Calculated properties

r2SCAN+U predicts that NiSi(BO3)2 in R-3 has a cell volume per atom of 8.1 A^3/atom.

DFT-r2SCAN predicts that Pd2SnTe in P-6m2 has a density of electronic states at εF of 0.34 per eV per atom.

DFT-r2SCAN predicts that Ti6MnGa2 in P-62m has a cell volume per atom of 16.2 A^3/atom.

DFT-r2SCAN gives MgIrCuGa in F-43m (remark: metallic, and in good metals electrons carry most of the heat) a B/G ratio of 4.43, a longitudinal speed of sound of 4.36 km s⁻¹, a vt of 1.82 km s⁻¹, a Debye-averaged speed of sound of 2.05 km s⁻¹, a Debye temperature (ΘD) of 254 K and an amorphous limit of the lattice thermal conductivity of 0.76 W m⁻¹ K⁻¹.